Bi2MoO6 in P42/mnm | HSE06 | calculated maximum bandgap in the neighbourhood of the Fermi energy 1.685 eV | calculated HOMO-LUMO gap 1.685 eV; vs experiment: Bi2MoO6 (Pca21): band gap 2.8 eV
YPt₂Ge₂ in P4/nmm, V_Pt⁰ center (4-fold site), 30-atom cell, from the pure elements | r²SCAN (remark: doubtful: it includes the strain energy of another functional's geometry) | defect formation enthalpy ΔHf 1.16 eV